A La atom occupying a Hf lattice site neighboring an Al atom occupying a Hf lattice site in monoclinic HfO2 (P2_1/c, #14) (charge -1, spin 1/2, about C1 symmetry, nucleus: O with 1 Al at 1.87 Å, 1 O at 2.11 Å, 1 Hf at 2.13 Å and 1 La at 2.47 Å, with the most spin) was studied in HSE06 hybrid DFT (remark: this charge is never the stable one), where its p-projected spin magnetization within the atom's PAW sphere equals 0.412 electrons.

The band of the antisymmetric C-H stretch of CH3 bonded to Si (4 modes per cell) at the reacting site before the step O-H* + SiMe3(NMe2) → O-SiMe3* + HNMe2 on alpha-cristobalite SiO2(101) with mixed OSiMe3/OH termination (2.4 and 2.4 groups/nm², respectively) (1.6 nm² cell) was studied in DFT (PBEsol) (remark: not checked against measurements; one of several forms of this termination; rough, from few k-points), where its absolute IR intensity A per cell (E ∥ surface, both directions summed) equals 15 km/mol.